{"formula": "hydroxylated α-quartz SiO2(10-10) with 7.6 vicinal silanols nm⁻²", "case": "etch step (*O)2Si(OH)2 + H2O(g) → (*O)Si(OH)3 + *OH (H2O breaking the Si-O back bond, with a neighbouring group of the surface as the proton's relay; once the site has reacted with 1 H2O), 1.31 nm² surface cell", "xc": "r²SCAN+rVV10", "Si-O distance at the transition state (a bond that the reaction forms) [Å]": 1.76, "transition-state O-H distance, shorter of the two bonds made [Å]": 1.21, "O-H bond length at the saddle point, longer of two new bonds [Å]": 1.56, "transition-state O-H bond length, shorter of the two bonds broken [Å]": 1.02, "O-H bond length at the saddle point, longer of two broken bonds [Å]": 1.28, "silicon–oxygen separation in the transition state for the bond that breaks [Å]": 1.90}